Computed values

Si-I, bismuth–zinc defect pair (BiSi–ZnSi), charge 0, spin 1/2, about Cs symmetry; DD-PBE0 on HSE06 geometries (remark: probably depends on the cell's size); net spin magnetization summed over all Bi sites: 0.01 electrons; net spin magnetization summed over all Si sites: 0.90 electrons; net spin magnetization summed over all Zn sites: 0.10 electrons
TaN in P-6m2, hexagonal, vacancy-mediated osmium diffusion, on Ta's site, paired with a vacancy of Ta; optB86b-vdW on r2SCAN geometries (remark: not checked against measurements; activation energies built on it missed their lab check); migration barrier within the (001) plane: 4.26 eV; upper limit on the migration energy for diffusion in all three dimensions: 4.97 eV; highest saddle-point energy for solute jumps, relative to the most stable solute–vacancy pair: 3.70 eV